DFT results

Cu$_2$O(100) slab with 5.6 bridge-bonded OH per nm² (native Cu oxide model), reaction Hf(NMe2)4 → Hf(NMe2)3* + NMe2* (Hf(NMe2)4 = tetrakis(dimethylamido)hafnium) at a full inhibitor layer of aniline (bound by aniline + OH* → C6H6N* + H2O; 4.2 per nm²), less one molecule per cell,, 1.43 nm² supercell, gas pressure 10 Pa by transition-state theory on HSE06-D3(BJ)//r2SCAN+rVV10 (remark: not checked against measurements; from a constrained structure, not a true saddle; the top may be a constrained point on the way into the layer; with estimated vibrations) → log10 of the rate constant from the adsorbed state in s⁻¹ at 250 °C -13.3
otherwise H-covered Ge(001)-2×1, band of the bend of GeH bonded to two Ge (the lower in wavenumber of 2 such; one mode per cell) at the reacting site after the step GeH3* → GeH* + H2(g) (at the two atoms of one dimer (Ge-GeH3 and Ge-H)), 2.6 nm² cell by r2SCAN+rVV10 (remark: the product may have lower forms) → band position (harmonic approximation) 474 cm^-1, harmonic frequency of the deuterated isotopologue (D replacing H) 338 cm^-1
orthorhombic antipolar polymorph of HfO$_2$ with Pbca symmetry, in-plane lattice fixed to the polar phase's (011) plane at -1% biaxial strain, most stable orientation of this phase by r2SCAN (remark: not checked against measurements) → minimum pseudocubic lattice parameter 5.005 Å, intermediate pseudocubic lattice parameter 5.056 Å, longest edge of the pseudocubic cell 5.194 Å
adsorbed C$_2$H$_4$ on Rh(111) by detailed balance with unit sticking on optB88-vdW//rev-vdW-DF2 (remark: the same calculation in rev-vdW-DF2 missed its lab check on binding energies) → log10(k$_d$/s⁻¹) for desorption at 200 °C 3.6, log10(k$_d$/s⁻¹) for desorption at 300 °C 5.7, log10(k$_d$/s⁻¹) for desorption at 400 °C 7.2
Cu at the coincidence interface of Ru(0001) with Ta-terminated WC-type TaN(0001), substituting on the most open Ru site, one solute atom per 1.01 nm², matched at 16:13 surface cells, rotated by 13.9°, TaN strained by 2.2% and 2.2% by r2SCAN (remark: not checked against measurements; an idealized interface, with no sites tried inside the TaN) → segregation energy from substitutional solution in bulk ruthenium (negative when the solute is bound) -0.43 eV
isolated slab with 6 metal-atom layers built from bulk ferroelectric Pca21 Hf$_{0.5}$Zr$_{0.5}$O$_2$ in the (010) orientation, polar along c, Hf and Zr ordered in alternate layers, after adsorption of 2 H$_2$O on each face of the 27 Å² cell by LDA on r2SCAN+rVV10 geometries (remark: the same calculation in r2SCAN+rVV10 missed its lab check) → γ$_{surf}$ (mean of both faces, relative to the crystal and free H2O at 0 K) -0.4 J m-2, E$_{ads}$ per H$_2$O on the clean slab (negative if exothermic) -2.030 eV
wurtzite BeO (#186), B dopant on a Be site, 1×10²⁰ cm⁻³ defects in the -1 charge state, B displaced from the lattice site on relaxation, without phonon–carrier scattering by HSE06 (partly with r2SCAN force constants) + T-matrix and Boltzmann transport (remark: the same calculation in r2SCAN missed its lab check on dopants that give free carriers; the defect's scattering is probably a little low) → mean defect-induced phonon scattering rate at 3 THz 5.3 ns⁻¹, mean defect-induced phonon scattering rate at 4 THz 31 ns⁻¹, mean defect-induced phonon scattering rate at 6 THz 170 ns⁻¹, mean defect-induced phonon scattering rate at 8 THz 130 ns⁻¹, mean defect-induced phonon scattering rate at 12 THz 150 ns⁻¹, mean defect-induced phonon scattering rate at 16 THz 160 ns⁻¹
gas-phase dissociation Si(CF3)3⁺ (rearranged) → Si(CF3)2 + CF3⁺ by ωB97M-V//ωB97X-D3(BJ) (remark: not checked against measurements) → energy of dissociation at 0 K 4.91 eV
single gas-phase pair of neutral Cl and Ti atoms, lowest state found, E(AB) − E(A) − E(B) by scalar-relativistic MP2 (remark: not checked against measurements; less sure, as one determinant describes the pair poorly) → two-body interaction energy at 1.6 Å separation 2.184 eV
the gas-phase dissociation Rh(PMe3)⁺ → Rh + PMe3⁺ by ωB97M-V//ωB97X-D3(BJ) (remark: not checked against measurements; a ground state's spin is unsure; an atom's spin-orbit lowering may be too small) → energy of dissociation at 0 K 3.92 eV
Ruddlesden-Popper Ba2TiO4, (001) film at 0% biaxial strain, space group Fmm2 by PBEsol (remark: not checked against measurements) → energy of the strained cell relative to the stress-free cell 0.1 meV per formula unit, avg. in-plane stress (tensile +, compressive −) 0.0 GPa
SiGe (F-43m) with Bi on 1.56% of the Si sites (3.7×10²⁰ cm⁻³), ordered alloy, periodic array of neutral dopants, at the undoped r2SCAN lattice, no spin-orbit coupling by TASK on r2SCAN geometries (remark: not checked against measurements) → unfolded spectral weight at the Fermi level 58 %, Bi character of the band at the Fermi surface 9.8 %, pre-doping band weight on the replaced atom at E$_F$ 0.7 %